First-principles data

At the r²SCAN+rVV10 and r²SCAN level, AgGaP$_{2}$S$_{6}$ (C2, no. 5) shows an electron Frohlich coupling of 0.967, an electron polaron binding of 27 meV, an electron polaron mass of 0.45 m_e, a hole Frohlich coupling of 1.59, a hole polaron binding of 44 meV and a hole polaron mass of 1.3 m_e. At the DFT-r2SCAN level, CaInAlS$_{4}$ (Cmcm, no. 63) shows a mean phonon frequency (Ca) of 180 cm-1, a mean phonon frequency (In) of 122 cm-1, a mean phonon frequency (Al) of 326 cm-1 and a mean phonon frequency (S) of 235 cm-1. According to DFT-r2SCAN, delafossite AgInO2 (R-3m) has a strongest infrared line of 364 cm-1, a strongest infrared line's intensity of 1178 km/mol, a total infrared intensity of 1960 km/mol and a highest polar longitudinal frequency of 641 cm-1. According to r²SCAN+rVV10 and r²SCAN, Mg$_{2}$TeS (I$\bar{4}$2d, no. 122) has a strongest infrared line of 295 cm-1, a strongest infrared line's intensity of 396 km/mol, a total infrared intensity of 1395 km/mol and a highest polar longitudinal frequency of 387 cm-1. At the r²SCAN+SOC level, ordered Mg$_{0.2}$Hg$_{0.4}$Cd$_{0.4}$Se (I$\bar{4}$m2, no. 119) (remark: The undoped crystal's own electrons and holes change the coefficient by 10 μV/K or more up to 10¹⁸ per cm³ at 600 K and up to 10¹⁹ at 900 K, and the second set's often at heavier doping and lower temperature too. Those values, of which some even have their sign reversed, hang on the gap, and on giving electrons and holes the same relaxation time. r2SCAN usually makes a gap too narrow. HSE06 gives these bands a gap of 0.86 eV) shows a undoped conductivity over relaxation time (300 K) of 0.00019 ×10¹⁸ per Ω m s, a undoped conductivity over relaxation time (600 K) of 0.046 ×10¹⁸ per Ω m s and a undoped conductivity over relaxation time (900 K) of 0.34 ×10¹⁸ per Ω m s. According to DFT-r2SCAN, monoclinic RbH$_{2}$PO$_{4}$ (P2$_{1}$/c, no. 14) (remark: has imaginary modes) has a most imaginary phonon frequency of -777 cm-1 and a highest phonon frequency of 2833 cm-1. At the r²SCAN+SOC level, Hf$_{2}$TiPt$_{4}$Sb$_{4}$ (I$\bar{4}$2m, no. 121) (remark: The undoped crystal's own electrons and holes change the coefficient by 10 μV/K or more up to 10¹⁸ per cm³ at 900 K, and the second set's often at heavier doping and lower temperature too. Those values hang on the gap, and on giving electrons and holes the same relaxation time. HSE06 gives these bands a gap of 1.19 eV) shows a undoped Seebeck coefficient (a, 600 K) of 77 μV/K, a undoped Seebeck coefficient (a, 900 K) of 100 μV/K, a undoped Seebeck coefficient (c, 600 K) of -27 μV/K and a undoped Seebeck coefficient (c, 900 K) of 178 μV/K. According to DFT-HSE06, the Y 3d5/2 core level of Y2BiO2 (I4/mmm) has a binding energy from the Fermi level of 156.05 eV. At the DFT-r2SCAN level, ordered Hf$_{0.25}$Ti$_{0.75}$N (Pm$\bar{3}$m, no. 221) shows a highest phonon energy of 90 meV. At the r²SCAN+SOC level, electron transport in Ba$_{2}$CaWN$_{4}$ (Fddd, no. 70) shows a Seebeck coefficient at 300 K (doping 1e+18 per cm³) of -591 μV/K, a Seebeck coefficient at 300 K (doping 1e+19 per cm³) of -394 μV/K, a Seebeck coefficient at 300 K (doping 1e+20 per cm³) of -208 μV/K and a Seebeck coefficient at 300 K (doping 1e+21 per cm³) of -73 μV/K. According to DFT-r2SCAN, Sr2TiO3F2 (P4/nmm) has an energy of formation of -3.67 eV per atom. According to DFT-r2SCAN, BaCuSn2 (Cmcm) has a resistivity at 300 K (a) of 28 μΩ cm, a resistivity at 300 K (b) of 76 μΩ cm and a resistivity at 300 K (c) of 22 μΩ cm. At the r²SCAN+rVV10 level, Sr$_{3}$P$_{2}$ (Ia$\bar{3}$, no. 206) shows a highest phonon frequency of 284 cm-1, a highest longitudinal phonon frequency at gamma of 284 cm-1, a mean phonon frequency of 149 cm-1, a Debye temperature of the mean phonon frequency of 287 K, a widest phonon gap of 22 cm-1 and a zero point energy of 27.8 meV/atom. At the r²SCAN+rVV10 level, TaSe$_{3}$ (P2$_{1}$/m, no. 11) (temp. 300 K) shows a cubic forces at classical thermal displacements percent of harmonic of 14, a four phonon percent of heat carrying phonons scattering of 3 and a tunnelling percent of conductivity of 2. At the DFT-r2SCAN level, Ba3ErRu2O9 (P63/mmc) shows a rms displacement along one axis at 0 K (Ba) of 0.038 Å, a rms displacement along one axis at 0 K (Er) of 0.028 Å, a rms displacement along one axis at 0 K (Ru) of 0.030 Å and a rms displacement along one axis at 0 K (O) of 0.061 Å. According to DFT-r2SCAN, HgIn (R$\bar{3}$m, no. 166) (remark: without LO-TO splitting) has a top optical phonon of 121 cm⁻¹.